Computed values

crystal, theory, result
"Sb hopping along Si⁰-Sn(for Si³⁺)-O at a Si(001)/SiO2 interface, model B (entry 5: Si-Si 2.34 Å, Si-O-Si 137°) at +0.4% strain", PET-MAD (a learned potential), formation energy with respect to the atom in crystalline silicon 1.79 eV; migration energy 2.24 eV
"Si diffusion at the SiO2/Si(111) interface via the O–Si⁴⁺–O path (model A, hop around site 4, ∠Si–O–Si = 124° and 127°)", PET-MAD (a learned potential), formation energy with respect to the atom in crystalline silicon 4.03 eV; ΔE of the hop 0.667 eV